DFT results

compound & case & theory & result \\
\hline
the intermediate in the aqueous oxidation of the Si-Si bond of SiF3-SiH2CH3 (a cluster model of carbon-doped silicon) by HO2⁻ & 3 further explicit waters, etchant at 1 mol/L, multistep oxidation; at this point: adduct & B3LYP-D4/C-PCM & r(Si–Si_leaving) 2.364 Å; new-bond length d(Si–O) 1.779 Å; angle of the new bond relative to the bond to the leaving group 85 degrees \\
intermediate in the aqueous oxidation of the Si-Si bond of SiH(OH)-SiH2 in the ring SiH(OH)(SiH2)5 (a cluster model of amorphous silicon) by peracetic acid & 3 further explicit waters, etchant at 1 mol/L, multistep oxidation; at this point: adduct & B3LYP-D4/C-PCM & r(Si–Si_leaving) 2.376 Å \\
first transition state in the aqueous cleavage of the Si-Si bond of SiF3-SiF3 (a cluster model of silicon) by water & 3 further explicit waters, in pure water, associative path; at this point: 2 Si-O bonds form & B3LYP-D4/C-PCM & r(Si–Si_leaving) 2.296 Å; magnitude of the imaginary vibrational frequency 113 cm-1 \\
second transition state in the aqueous cleavage of the Si-Si bond of SiH(OSiH3)(SiH3)-SiH3 (a cluster model of silicon's native oxide) by HF2⁻ with NH4⁺ & 3 further explicit waters, etchant at 1 mol/L, its parts already together, associative path; at this point: Si-Si breaks & B3LYP-D4/C-PCM & r(Si–Si_leaving) 3.113 Å; magnitude of the imaginary vibrational frequency 30 cm-1 \\
third transition state in the aqueous cleavage of the Si-Si bond of Si(OH)F-Si on an edge of a ten-atom cage cut from silicon and capped with H, as on a (100) face (a cluster model of silicon) by OH⁻ with N(CH3)4⁺ & 3 further explicit waters, etchant at 1 mol/L, its parts already together, associative path; at this point: H transfer & B3LYP-D4/C-PCM & r(Si–Si_leaving) 4.220 Å; magnitude of the imaginary vibrational frequency 1019 cm-1 \\
third transition state in the aqueous cleavage of the Si-Si bond of SiF2-Si on an edge of a ten-atom cage cut from silicon and capped with H, as on a (100) face (a cluster model of silicon) by HF with H3O⁺ & 3 further explicit waters, etchant at 1 mol/L, its parts already together, associative path; at this point: 2 H transfers & B3LYP-D4/C-PCM & r(Si–Si_leaving) 5.128 Å; magnitude of the imaginary vibrational frequency 636 cm-1 \\
first transition state in the aqueous oxidation of the Si-Si bond of SiH2-SiH2 in the ring SiH2(SiH2)5 (a cluster model of amorphous silicon) by H2O2 & 3 further explicit waters, etchant at 1 mol/L, multistep oxidation; at this point: Si-O forms and 2 H transfers & B3LYP-D4/C-PCM & r(Si–Si_leaving) 2.360 Å; magnitude of the imaginary vibrational frequency 486 cm-1; length of the partially formed Si-O bond 2.021 Å; bond angle between the attacking and departing groups 85 degrees \\
the second transition state in the aqueous cleavage of the Si-Si bond of SiH(SiH3)2-SiH3 (a cluster model of silicon) by HF & 1 further explicit water, etchant at 1 mol/L, associative path; at this point: Si-Si breaks and H transfer & B3LYP-D4/C-PCM & r(Si–Si_leaving) 2.886 Å; magnitude of the imaginary vibrational frequency 216 cm-1 \\
reactant complex of the gas-phase reaction Mo(cyclo[CH2CHCHCHCHCHCH])(CO)2 + Si(OH)3(Si(OH)3) → Mo(cyclo[CH2CHCHCHCHCHCH])(Si(OH)3)2(CO)2 & singlet; second reactant: a molecular model of an oxygen vacancy, which is an Si-Si bond; surface modeled: silica & ωB97X-D3(BJ) & scissile Si–Si bond distance 2.33 Å; MBO(Si–Si), bond broken by the reaction 0.87; Mo–Si bond length (shorter bond formed by the reaction) 3.38 Å; Mayer bond order (MBO) of the shorter Mo–Si bond made in the reaction 0.04; Mo···Si separation for the longer bond made in the reaction 4.12 Å; Mayer bond order of the longer Mo-Si bond formed in the reaction 0.00 \\
second transition state in the aqueous oxidation of the Si-Si bond of Si(OH)F-Si on an edge of a ten-atom cage cut from silicon and capped with H, as on a (100) face (a cluster model of silicon) by peracetic acid with HF & 3 further explicit waters, etchant at 1 mol/L, its parts already together, multistep oxidation; at this point: H transfer & B3LYP-D4/C-PCM & r(Si–Si_leaving) 2.365 Å; magnitude of the imaginary vibrational frequency 475 cm-1 \\
intermediate in the aqueous oxidation of the Si-Si bond of SiF3-SiH2SiH3 (a cluster model of silicon) by peracetic acid & 3 further explicit waters, etchant at 1 mol/L, multistep oxidation; at this point: adduct & B3LYP-D4/C-PCM & r(Si–Si_leaving) 2.362 Å; new-bond length d(Si–O) 1.810 Å; angle of the new bond relative to the bond to the leaving group 85 degrees \\
first intermediate in the aqueous cleavage of the Si-Si bond of Si(OH)3-Si(OH)3 (a cluster model of silicon) by water & 3 further explicit waters, in pure water, associative path; at this point: adduct & B3LYP-D4/C-PCM & r(Si–Si_leaving) 2.351 Å \\
the third transition state in the aqueous cleavage of the Si-Si bond of SiF-Si at a corner of a ten-atom cage cut from silicon and capped with H, as on a (111) face (a cluster model of silicon) by HF2⁻ with NH4⁺ & 3 further explicit waters, etchant at 1 mol/L, its parts already together, associative path; at this point: 2 H transfers & B3LYP-D4/C-PCM & r(Si–Si_leaving) 3.841 Å; magnitude of the imaginary vibrational frequency 1054 cm-1 \\
third intermediate in the aqueous cleavage of the Si-Si bond of SiF3-SiH2OH (a cluster model of silicon) by HF2⁻ & 3 further explicit waters, etchant at 1 mol/L, associative path; at this point: with the bond broken and a new group on the center & B3LYP-D4/C-PCM & r(Si–Si_leaving) 4.714 Å \\
RuCl4 + Si2Cl6 → Ru(SiCl3)Cl3 + SiCl4 (silylation, gas phase) & - & ωB97X-D3(BJ) & interatomic distance of the second reactant's Si–Si bond involved in the reaction 2.31 Å; second-reactant Si–Si Mayer bond order for the bond that reacts 0.90; Hirshfeld atomic charge of Si at the reaction center in reactant 2 0.24 e \\
SiH(SiH$_3$)$_2$-SiH$_3$ silicon model cluster at the second transition state of aqueous HO$_2$⁻ oxidation of its Si-Si bond & 6 further explicit waters, etchant at 1 mol/L, multistep oxidation; at this point: 2 Si-O bonds form, Si-Si breaks and O-O breaks & B3LYP-D4/C-PCM & r(Si–Si_leaving) 2.496 Å; magnitude of the imaginary vibrational frequency 540 cm-1; length of the partially formed Si-O bond 2.556 Å; bond angle between the attacking and departing groups 41 degrees \\
first transition state in the aqueous cleavage of the Si-Si bond of SiH-Si at a corner of a ten-atom cage cut from silicon and capped with H, as on a (111) face (a cluster model of silicon) by NH2O⁻ & 3 further explicit waters, etchant at 1 mol/L, associative path; at this point: Si-O forms & B3LYP-D4/C-PCM & r(Si–Si_leaving) 2.342 Å; magnitude of the imaginary vibrational frequency 77 cm-1; length of the partially formed Si-O bond 2.523 Å; bond angle between the attacking and departing groups 81 degrees \\
the first transition state in the aqueous cleavage of the Si-Si bond of Si(OH)3-SiH2CH3 (a cluster model of carbon-doped silicon) by water & 3 further explicit waters, in pure water, associative path; at this point: Si-O forms and 3 H transfers & B3LYP-D4/C-PCM & r(Si–Si_leaving) 2.456 Å; magnitude of the imaginary vibrational frequency 546 cm-1; length of the partially formed Si-O bond 1.792 Å; bond angle between the attacking and departing groups 88 degrees \\
first transition state in the aqueous cleavage of the Si-Si bond of SiH2-Si on an edge of a ten-atom cage cut from silicon and capped with H, as on a (100) face (a cluster model of silicon) by water (helped by H3PO4) & 3 further explicit waters, etchant at 1 mol/L, direct path with no adduct; at this point: Si-O forms, Si-Si breaks and 2 H transfers & B3LYP-D4/C-PCM & r(Si–Si_leaving) 2.873 Å; magnitude of the imaginary vibrational frequency 42 cm-1; length of the partially formed Si-O bond 1.791 Å; bond angle between the attacking and departing groups 175 degrees \\
first transition structure for solution-phase (water) oxidation of the Si–Si linkage of Si(SiH$_3$)F$_2$–SiH$_3$, a silicon cluster model, by H$_2$O$_2$ & 4 further explicit waters, etchant at 1 mol/L, multistep oxidation; at this point: Si-O forms and H transfer & B3LYP-D4/C-PCM & r(Si–Si_leaving) 2.363 Å; magnitude of the imaginary vibrational frequency 435 cm-1; length of the partially formed Si-O bond 1.961 Å; bond angle between the attacking and departing groups 87 degrees \\
intermediate in the aqueous oxidation of the Si-Si bond of SiH(OSiH3)(SiH3)-SiH3 (a cluster model of silicon's native oxide) by H2O2 with F⁻ & 3 further explicit waters, etchant at 1 mol/L, its parts already together, multistep oxidation; at this point: adduct & B3LYP-D4/C-PCM & r(Si–Si_leaving) 2.356 Å \\
the second transition state in the aqueous oxidation of the Si-Si bond of SiH2F-SiH3 (a cluster model of silicon) by H2O2 with F⁻ & 3 further explicit waters, etchant at 1 mol/L, its parts already together, multistep oxidation; at this point: Si-O forms, Si-Si breaks, O-O breaks and 2 H transfers & B3LYP-D4/C-PCM & r(Si–Si_leaving) 2.469 Å; magnitude of the imaginary vibrational frequency 409 cm-1 \\
first transition state in the aqueous cleavage of the Si-Si bond of Si(OH)$_3$-Si(SiH$_3$)$_3$ (a cluster model of silicon) by F⁻ & 3 further explicit waters, etchant at 1 mol/L, associative path; at this point: Si-F forms & B3LYP-D4/C-PCM & r(Si–Si_leaving) 2.340 Å; magnitude of the imaginary vibrational frequency 139 cm-1; length of the partially formed Si-F bond 2.188 Å; bond angle between the attacking and departing groups 77 degrees \\
intermediate in the aqueous oxidation of the Si-Si bond of SiF3-Si(SiH3)2GeH3 (a cluster model of SiGe) by HO2⁻ & 3 further explicit waters, etchant at 1 mol/L, multistep oxidation; at this point: adduct & B3LYP-D4/C-PCM & r(Si–Si_leaving) 2.366 Å; new-bond length d(Si–O) 1.767 Å; angle of the new bond relative to the bond to the leaving group 85 degrees \\
Si(SiH$_3$)F$_2$-SiH$_3$ silicon model cluster at the second transition state of aqueous H$_2$O$_2$ oxidation of its Si-Si bond & 1 further explicit water, etchant at 1 mol/L, multistep oxidation; at this point: H transfer & B3LYP-D4/C-PCM & r(Si–Si_leaving) 2.354 Å; magnitude of the imaginary vibrational frequency 370 cm-1 \\
the third intermediate in the aqueous cleavage of the Si-Si bond of SiF3-SiF3 (a cluster model of silicon) by water & 3 further explicit waters, in pure water, associative path; at this point: with the bond broken and a new group on the center & B3LYP-D4/C-PCM & r(Si–Si_leaving) 4.527 Å; new-bond length d(Si–O) 1.583 Å; angle of the new bond relative to the bond to the leaving group 84 degrees \\
intermediate in the aqueous oxidation of the Si-Si bond of Si(SiH3)3-SiH3 (a cluster model of silicon) by H2O2 with NH3 & 3 further explicit waters, etchant at 1 mol/L, its parts already together, multistep oxidation; at this point: with the bond whole & B3LYP-D4/C-PCM & r(Si–Si_leaving) 2.358 Å \\
the second intermediate in the aqueous cleavage of the Si-Si bond of Si(OH)2-Si on an edge of a ten-atom cage cut from silicon and capped with H, as on a (100) face (a cluster model of silicon) by water (helped by H3PO4) & 3 further explicit waters, etchant at 1 mol/L, associative path; at this point: with the bond broken and a new group on the center & B3LYP-D4/C-PCM & r(Si–Si_leaving) 4.247 Å \\
the second intermediate in the aqueous cleavage of the Si-Si bond of Si(SiH3)(OH)2-SiH3 (a cluster model of silicon) by HF2⁻ & 4 further explicit waters, etchant at 1 mol/L, associative path; at this point: adduct & B3LYP-D4/C-PCM & r(Si–Si_leaving) 2.357 Å; new-bond length d(Si–F) 1.879 Å; angle of the new bond relative to the bond to the leaving group 84 degrees \\
third transition state in the aqueous cleavage of the Si-Si bond of SiF3-Si(SiH3)2GeH3 (a cluster model of SiGe) by HF & 3 further explicit waters, etchant at 1 mol/L, associative path; at this point: Si-Si breaks and H transfer & B3LYP-D4/C-PCM & r(Si–Si_leaving) 3.172 Å; magnitude of the imaginary vibrational frequency 54 cm-1 \\